1. surface reaction CH$_{3}$NCH_ads → CH$_{3}$NC_ads + H_ads on single-crystal Ru(0001): RPBE//rev-vdW-DF2 activation barrier from the adsorbed reactant 0.69 eV
2. decomposition step of surface-bound cyclic C(CH$_{3}$)CH$_{2}$CH$_{2}$CH$_{2}$CH$_{2}$CH$_{2}$ to cyclic C(CH$_{3}$)CH$_{2}$CH$_{2}$CH$_{2}$CH$_{2}$CH plus adsorbed H on Mo(110): RPBE//rev-vdW-DF2 activation barrier from the adsorbed reactant 0.32 eV
3. H transfer from adsorbed EtCpH to the Rh(211) surface to form adsorbed EtCp, EtCpH: 1-ethylcyclopentadiene: r2SCAN+rVV10//rev-vdW-DF2 (remark: the same calculation in rev-vdW-DF2 missed its lab check; the slab's lower magnetic state isn't used) activation barrier from the adsorbed reactant 0.55 eV, energy of the transition state relative to the gas-phase reactant -2.80 eV